Simulation summary

At the r2SCAN+SOC level, AuCuGa2TeSe3 (Cm) shows a mixing enthalpy with respect to I-42m AuCuGa2Te4 and I-42m AuCuGa2Se4 of 10.99 meV atom⁻¹.